Task: estimate the rSCAN result for CoAuBi3 (space group P21/m).
Answer: DOS near EF (about ±0.2 eV) 0.556 states/eV per atom